Simulation summary

* BaCaCoO6W in F-43m, no. 216: r²SCAN total magnetic moment per atom 0.30 μB/atom
* CuRu3Ta2Ti2 in R3m, no. 160: PBEsol volume 14.8 Å³/atom
* BeAg2SnS4 in I-4: LDA electron effective mass m* 0.15 m_0
* Pt5Se6Te4 in P-1, no. 2: MVS density of states within about 0.4 eV of the Fermi energy 0.255 states/eV per atom
* Ba2Zn4InGe3 in P-4m2: r²SCAN density of states within about 0.4 eV of the Fermi energy 0.265 states/eV per atom
* CuIrS2 in P21/m, no. 11, Ti_Ir, 1 in 8: LC-ωPBE (remark: doubtful: the cell isn't fully relaxed) computed largest spacing between adjacent energy levels near the Fermi level 6.962 eV, computed occupied-unoccupied gap 6.962 eV, total magnetic moment per cell 1 μB, maximum site-projected spin moment 0.872 μB
* CuGaZr in Pnma, no. 62, (100) slab, 6.5 Å film: HSE06 work function Φ 4.54 eV
* Mg7Zn in P-6m2, neutral Zn vacancy, 48-atom cell: HSE06 (remark: doubtful) density of states within about 0.4 eV of the Fermi energy 0.284 states/eV per atom
* AgAuPdSn in P3m1: PBEsol computed band gap 0.00 eV
* BiF8FeSb in Cm, no. 8: HSE06 volume 15.1 Å³/atom
* LiMgPdSn-type CoCrFeGe: OFR2 density of states within about 0.2 eV of the Fermi energy 0.613 states/eV per atom, Fermi-surface average of vF 1.634 10⁵ m/s, spin polarization near the Fermi level 95.96 %, maximum site-projected spin moment 1.774 μB
* Co7Ge6Ti4 in Im-3m, no. 229, Ta_Ti, 1 in 8: r²SCAN density of states within about 0.4 eV of the Fermi energy 0.775 states/eV per atom